First-principles data

the gas-phase reaction CH3CH2SH + cyclo[OSiH2OSiH2OSiH2] → CH3CH2SSiH2OSiH2OSiH2OH (second reactant: a molecular model of a siloxane ring of three Si; surface modeled: silica) was studied in ωB97M-V//ωB97X-D3(BJ), where its Eckart tunnelling correction κ for the highest-energy TS at 100 °C equals 1.1, its Eckart tunnelling correction κ for the highest-energy TS at 200 °C equals 1.1, its Eckart tunnelling correction κ for the highest-energy TS at 300 °C equals 1 and its Eckart tunnelling correction κ for the highest-energy TS at 400 °C equals 1.
Within ωB97M-V//ωB97X-D3(BJ), the gas-phase reaction Ru(C2H5)Cp(CO)2 + B(OH)(OSiH3)2 → Ru(OB(OSiH3)2)Cp(CO)2 + C2H6 (second reactant: a molecular model of boron's hydroxyl; surface modeled: silica) is found to have an Eckart tunnelling correction κ for the highest-energy TS at 100 °C of 1.2, an Eckart tunnelling correction κ for the highest-energy TS at 200 °C of 1.1, an Eckart tunnelling correction κ for the highest-energy TS at 300 °C of 1.1 and an Eckart tunnelling correction κ for the highest-energy TS at 400 °C of 1.1.
Within ωB97M-V//ωB97X-D3(BJ), the gas-phase reaction Si(OCH3)3(CH2CH2CH3) + cyclo[CH2SiH2CH2SiH2] → Si(OCH3)2(CH2CH2CH3)(CH2SiH2CH2SiH2OCH3) (second reactant: a molecular model of a carbosilane ring of two Si; surface modeled: a low-k organosilicate) is found to have an Eckart tunnelling correction κ for the highest-energy TS at 100 °C of 1, an Eckart tunnelling correction κ for the highest-energy TS at 200 °C of 1, an Eckart tunnelling correction κ for the highest-energy TS at 300 °C of 1 and an Eckart tunnelling correction κ for the highest-energy TS at 400 °C of 1.
Within ωB97M-V//ωB97X-D3(BJ), the abstraction reaction AlH(CH$_{3}$)$_{2}$ + H → AlH(CH$_{2}$)(CH$_{3}$) + H$_{2}$ in the gas phase is found to have an Eckart tunnelling correction κ for the highest-energy TS at 100 °C of 4.3, an Eckart tunnelling correction κ for the highest-energy TS at 200 °C of 2.4, an Eckart tunnelling correction κ for the highest-energy TS at 300 °C of 1.8 and an Eckart tunnelling correction κ for the highest-energy TS at 400 °C of 1.6.
the silylation channel of the gas-phase CoCl$_{2}$ + SiH$_{4}$ reaction leading to Co(SiH$_{3}$)Cl + HCl was studied in ωB97M-V//ωB97X-D3(BJ), where its Eckart tunnelling correction κ for the highest-energy TS at 100 °C equals 1, its Eckart tunnelling correction κ for the highest-energy TS at 200 °C equals 1, its Eckart tunnelling correction κ for the highest-energy TS at 300 °C equals 1 and its Eckart tunnelling correction κ for the highest-energy TS at 400 °C equals 1.
Within ωB97M-V//ωB97X-D3(BJ), GaF$_{3}$ + HCl → GaClF$_{2}$ + HF (gas-phase protonolysis) is found to have an Eckart tunnelling correction κ for the highest-energy TS at 100 °C of 1, an Eckart tunnelling correction κ for the highest-energy TS at 200 °C of 1, an Eckart tunnelling correction κ for the highest-energy TS at 300 °C of 1 and an Eckart tunnelling correction κ for the highest-energy TS at 400 °C of 1.
the gas-phase addition MoOCl4 + CH3OH → Mo(CH3O)(OH)Cl4 was studied in ωB97M-V//ωB97X-D3(BJ) (ωB97X-V for some structures), where its Eckart tunnelling correction κ for the highest-energy TS at 100 °C equals 3.2, its Eckart tunnelling correction κ for the highest-energy TS at 200 °C equals 2, its Eckart tunnelling correction κ for the highest-energy TS at 300 °C equals 1.6 and its Eckart tunnelling correction κ for the highest-energy TS at 400 °C equals 1.4.
Within ωB97M-V//ωB97X-D3(BJ), the gas-phase abstraction Ru(cymene)(chd) + OH → Ru(cyclo[C(C(CH3)2)CHCHC(CH3)CHCH])(chd) + H2O (chd: 1,3-cyclohexadiene, cymene: p-cymene) is found to have an Eckart tunnelling correction κ for the highest-energy TS at 100 °C of 1, an Eckart tunnelling correction κ for the highest-energy TS at 200 °C of 1, an Eckart tunnelling correction κ for the highest-energy TS at 300 °C of 1 and an Eckart tunnelling correction κ for the highest-energy TS at 400 °C of 1.
Within ωB97M-V//ωB97X-D3(BJ), the gas-phase ligand exchange SiF4 + AlH(CH3)2 → SiHF3 + Al(CH3)2F is found to have an Eckart tunnelling correction κ for the highest-energy TS at 100 °C of 1, an Eckart tunnelling correction κ for the highest-energy TS at 200 °C of 1, an Eckart tunnelling correction κ for the highest-energy TS at 300 °C of 1 and an Eckart tunnelling correction κ for the highest-energy TS at 400 °C of 1.
the homogeneous gas-phase ligand metathesis HfI$_{4}$ + SiH$_{3}$N(CH$_{3}$)$_{2}$ → Hf(N(CH$_{3}$)$_{2}$)I3 + SiH$_{3}$I was studied in ωB97M-V//ωB97X-D3(BJ), where its Eckart tunnelling correction κ for the highest-energy TS at 100 °C equals 1, its Eckart tunnelling correction κ for the highest-energy TS at 200 °C equals 1, its Eckart tunnelling correction κ for the highest-energy TS at 300 °C equals 1 and its Eckart tunnelling correction κ for the highest-energy TS at 400 °C equals 1.
Within ωB97M-V//ωB97X-D3(BJ), the gas-phase oxidative addition RhH(CO)3 + HI → RhH2I(CO)3 is found to have an Eckart tunnelling correction κ for the highest-energy TS at 100 °C of 1, an Eckart tunnelling correction κ for the highest-energy TS at 200 °C of 1, an Eckart tunnelling correction κ for the highest-energy TS at 300 °C of 1 and an Eckart tunnelling correction κ for the highest-energy TS at 400 °C of 1.
Within ωB97M-V//ωB97X-D3(BJ), the bimolecular gas-phase addition step SiH$_{2}$Cl$_{2}$ + MoOF$_{4}$ → Mo(SiH$_{2}$ClO)ClF$_{4}$ is found to have an Eckart tunnelling correction κ for the highest-energy TS at 100 °C of 1, an Eckart tunnelling correction κ for the highest-energy TS at 200 °C of 1, an Eckart tunnelling correction κ for the highest-energy TS at 300 °C of 1 and an Eckart tunnelling correction κ for the highest-energy TS at 400 °C of 1.
the vapor-phase ligand metathesis of Ir(CH$_{2}$CHCH$_{2}$)(CO)$_{3}$ with AlH$_{3}$ giving IrH(CO)$_{3}$ and AlH$_{2}$(CH$_{2}$CHCH$_{2}$) was studied in ωB97M-V//ωB97X-D3(BJ), where its Eckart tunnelling correction κ for the highest-energy TS at 100 °C equals 1, its Eckart tunnelling correction κ for the highest-energy TS at 200 °C equals 1, its Eckart tunnelling correction κ for the highest-energy TS at 300 °C equals 1 and its Eckart tunnelling correction κ for the highest-energy TS at 400 °C equals 1.
Within ωB97M-V//ωB97X-D3(BJ), the silylation channel of the gas-phase MoO$_{2}$F$_{2}$ + Si$_{2}$H$_{6}$ reaction leading to MoO$_{2}$(SiH$_{3}$)F + SiH$_{3}$F is found to have an Eckart tunnelling correction κ for the highest-energy TS at 100 °C of 1, an Eckart tunnelling correction κ for the highest-energy TS at 200 °C of 1, an Eckart tunnelling correction κ for the highest-energy TS at 300 °C of 1 and an Eckart tunnelling correction κ for the highest-energy TS at 400 °C of 1.
the gas-phase abstraction Ir(EtCp)(chd) + H → Ir(cyclo[CH2CHCHCHCHCH])(EtCp) + H2 (chd: 1,3-cyclohexadiene) was studied in ωB97M-V//ωB97X-D3(BJ), where its Eckart tunnelling correction κ for the highest-energy TS at 100 °C equals 2.7, its Eckart tunnelling correction κ for the highest-energy TS at 200 °C equals 1.9, its Eckart tunnelling correction κ for the highest-energy TS at 300 °C equals 1.5 and its Eckart tunnelling correction κ for the highest-energy TS at 400 °C equals 1.4.
the gas-phase abstraction Ru(EtCp)2 + OH → Ru(cyclo[C(CHCH3)CHCHCHCH])(EtCp) + H2O was studied in ωB97M-V//ωB97X-D3(BJ), where its Eckart tunnelling correction κ for the highest-energy TS at 100 °C equals 1, its Eckart tunnelling correction κ for the highest-energy TS at 200 °C equals 1, its Eckart tunnelling correction κ for the highest-energy TS at 300 °C equals 1 and its Eckart tunnelling correction κ for the highest-energy TS at 400 °C equals 1.
RhCl(PF3)2 + N2H4 → Rh(NH2NH)(PF3)2 + HCl (gas-phase protonolysis) was studied in ωB97M-V//ωB97X-D3(BJ), where its Eckart tunnelling correction κ for the highest-energy TS at 100 °C equals 1, its Eckart tunnelling correction κ for the highest-energy TS at 200 °C equals 1, its Eckart tunnelling correction κ for the highest-energy TS at 300 °C equals 1 and its Eckart tunnelling correction κ for the highest-energy TS at 400 °C equals 1.
Within ωB97M-V//ωB97X-D3(BJ), the gas-phase ligand exchange Ti(N(CH3)2)4 + BH3 → TiH(N(CH3)2)3 + BH2N(CH3)2 is found to have an Eckart tunnelling correction κ for the highest-energy TS at 100 °C of 1, an Eckart tunnelling correction κ for the highest-energy TS at 200 °C of 1, an Eckart tunnelling correction κ for the highest-energy TS at 300 °C of 1 and an Eckart tunnelling correction κ for the highest-energy TS at 400 °C of 1.
Within ωB97M-V//ωB97X-D3(BJ), SiH$_{2}$Cl$_{2}$ + HCOOH → SiH$_{2}$ClOCHO + HCl (gas-phase protonolysis) is found to have an Eckart tunnelling correction κ for the highest-energy TS at 100 °C of 1, an Eckart tunnelling correction κ for the highest-energy TS at 200 °C of 1, an Eckart tunnelling correction κ for the highest-energy TS at 300 °C of 1 and an Eckart tunnelling correction κ for the highest-energy TS at 400 °C of 1.
the gas-phase reaction HF + SiH(NH2)3 → H2 + SiF(NH2)3 (second reactant: a molecular model of a hydride on nitride; surface modeled: silicon nitride) was studied in ωB97M-V//ωB97X-D3(BJ), where its Eckart tunnelling correction κ for the highest-energy TS at 100 °C equals 1.7, its Eckart tunnelling correction κ for the highest-energy TS at 200 °C equals 1.4, its Eckart tunnelling correction κ for the highest-energy TS at 300 °C equals 1.2 and its Eckart tunnelling correction κ for the highest-energy TS at 400 °C equals 1.2.
Within ωB97M-V//ωB97X-D3(BJ), AlF$_{3}$ + HI → AlF$_{2}$I + HF (gas-phase protonolysis) is found to have an Eckart tunnelling correction κ for the highest-energy TS at 100 °C of 1, an Eckart tunnelling correction κ for the highest-energy TS at 200 °C of 1, an Eckart tunnelling correction κ for the highest-energy TS at 300 °C of 1 and an Eckart tunnelling correction κ for the highest-energy TS at 400 °C of 1.
the vapor-phase ligand metathesis of SiBr$_{4}$ with AlH$_{3}$ giving SiHBr$_{3}$ and AlH$_{2}$Br was studied in ωB97M-V//ωB97X-D3(BJ), where its Eckart tunnelling correction κ for the highest-energy TS at 100 °C equals 1, its Eckart tunnelling correction κ for the highest-energy TS at 200 °C equals 1, its Eckart tunnelling correction κ for the highest-energy TS at 300 °C equals 1 and its Eckart tunnelling correction κ for the highest-energy TS at 400 °C equals 1.
Within ωB97M-V//ωB97X-D3(BJ), the bimolecular gas-phase addition step SiH$_{4}$ + MoO$_{2}$Cl$_{2}$ → MoH(O)(SiH$_{3}$O)Cl$_{2}$ is found to have an Eckart tunnelling correction κ for the highest-energy TS at 100 °C of 1.1, an Eckart tunnelling correction κ for the highest-energy TS at 200 °C of 1.1, an Eckart tunnelling correction κ for the highest-energy TS at 300 °C of 1 and an Eckart tunnelling correction κ for the highest-energy TS at 400 °C of 1.
the gas-phase abstraction AlCl3 + SiH3 → AlCl2 + SiH3Cl was studied in ωB97M-V//ωB97X-D3(BJ), where its Eckart tunnelling correction κ for the highest-energy TS at 100 °C equals 1, its Eckart tunnelling correction κ for the highest-energy TS at 200 °C equals 1, its Eckart tunnelling correction κ for the highest-energy TS at 300 °C equals 1 and its Eckart tunnelling correction κ for the highest-energy TS at 400 °C equals 1.
Within ωB97M-V//ωB97X-D3(BJ), the gas-phase reaction Ru(tmm)(CO)2 + Si(OH)(CH3)(OSiH3)2 → RuH(OSi(CH3)(OSiH3)2)(tmm)(CO)2 (second reactant: a molecular model of a silanol beside a methyl; surface modeled: a low-k organosilicate; tmm: trimethylenemethane) is found to have a κ$_{Eckart}$ (singlet path, highest TS, 100 °C) of 1, a κ$_{Eckart}$ (singlet path, highest TS, 200 °C) of 1, a κ$_{Eckart}$ (singlet path, highest TS, 300 °C) of 1 and a κ$_{Eckart}$ (singlet path, highest TS, 400 °C) of 1.
Within ωB97M-V//ωB97X-D3(BJ), the gas-phase reaction Si(CH3)3(N(CH3)2) + cyclo[CH2SiH2CH2SiH2] → Si(CH3)3(CH2SiH2CH2SiH2N(CH3)2) (second reactant: a molecular model of a carbosilane ring of two Si; surface modeled: a low-k organosilicate) is found to have an Eckart tunnelling correction κ for the highest-energy TS at 100 °C of 1, an Eckart tunnelling correction κ for the highest-energy TS at 200 °C of 1, an Eckart tunnelling correction κ for the highest-energy TS at 300 °C of 1 and an Eckart tunnelling correction κ for the highest-energy TS at 400 °C of 1.
the gas-phase reaction HfCl4 + SiH3NHSiH3 → Hf(N(SiH3)2)Cl3 + HCl (second reactant: a molecular model of an imide bridge; surface modeled: silicon nitride) was studied in ωB97M-V//ωB97X-D3(BJ) (remark: another of the model's groups binds in the highest saddle, which may lie too low), where its Eckart tunnelling correction κ for the highest-energy TS at 100 °C equals 1, its Eckart tunnelling correction κ for the highest-energy TS at 200 °C equals 1, its Eckart tunnelling correction κ for the highest-energy TS at 300 °C equals 1 and its Eckart tunnelling correction κ for the highest-energy TS at 400 °C equals 1.
Within ωB97M-V//ωB97X-D3(BJ), the vapor-phase ligand metathesis of Al(CH$_{3}$)$_{2}$Cl with SiH$_{2}$Cl$_{2}$ giving AlH(CH$_{3}$)Cl and SiHCl$_{2}$CH$_{3}$ is found to have an Eckart tunnelling correction κ for the highest-energy TS at 100 °C of 1, an Eckart tunnelling correction κ for the highest-energy TS at 200 °C of 1, an Eckart tunnelling correction κ for the highest-energy TS at 300 °C of 1 and an Eckart tunnelling correction κ for the highest-energy TS at 400 °C of 1.
Within ωB97M-V//ωB97X-D3(BJ), SiH$_{2}$I$_{2}$ + HCl → SiH$_{2}$ClI + HI (gas-phase protonolysis) is found to have an Eckart tunnelling correction κ for the highest-energy TS at 100 °C of 1, an Eckart tunnelling correction κ for the highest-energy TS at 200 °C of 1, an Eckart tunnelling correction κ for the highest-energy TS at 300 °C of 1 and an Eckart tunnelling correction κ for the highest-energy TS at 400 °C of 1.
Within ωB97M-V//ωB97X-D3(BJ), the silylation channel of the gas-phase HfCl$_{4}$ + SiHCl$_{3}$ reaction leading to Hf(SiCl$_{3}$)Cl$_{3}$ + HCl is found to have an Eckart tunnelling correction κ for the highest-energy TS at 100 °C of 1.1, an Eckart tunnelling correction κ for the highest-energy TS at 200 °C of 1.1, an Eckart tunnelling correction κ for the highest-energy TS at 300 °C of 1 and an Eckart tunnelling correction κ for the highest-energy TS at 400 °C of 1.
Within ωB97M-V//ωB97X-D3(BJ), the gas-phase reaction MoO2Br2 + SiH(OSiH3)3 → MoH(O)(OSi(OSiH3)3)Br2 (second reactant: a molecular model of a hydride; surface modeled: silica) is found to have an Eckart tunnelling correction κ for the highest-energy TS at 100 °C of 1, an Eckart tunnelling correction κ for the highest-energy TS at 200 °C of 1, an Eckart tunnelling correction κ for the highest-energy TS at 300 °C of 1 and an Eckart tunnelling correction κ for the highest-energy TS at 400 °C of 1.
the gas-phase protolysis Rh(cod)Cp + HI → Rh(cod)I + CpH (cod: 1,5-cyclooctadiene) was studied in ωB97M-V//ωB97X-D3(BJ), where its Eckart tunnelling correction κ for the highest-energy TS at 100 °C equals 1, its Eckart tunnelling correction κ for the highest-energy TS at 200 °C equals 1, its Eckart tunnelling correction κ for the highest-energy TS at 300 °C equals 1 and its Eckart tunnelling correction κ for the highest-energy TS at 400 °C equals 1.